Calculated properties

With HSE06, we obtain for a sulfur-on-oxygen substitution (SO) in monoclinic ZrO2 [P2_1/c] (charge -1, spin 1/2, on the O site with 3 Zr at a mean 2.09 Å, about C1 symmetry, nucleus: Zr with 7 O at 2.06 to 2.30 Å, 5.63 Å from the atom with the most spin) (remark: hardly checked against measurements for such a metal; much of the isotropic part may be the PAW potential's error; the isotropic part is numerically unsure by about 3 MHz; the orbital term is left out, and may be large; the isotropic part lacks core polarization) a smallest-magnitude principal value of the ⁹¹Zr hyperfine tensor of -4.45 MHz, a zirconium-91 principal hyperfine coupling (intermediate in magnitude) of -5.20 MHz and a largest-magnitude principal value of the ⁹¹Zr hyperfine tensor of -5.53 MHz.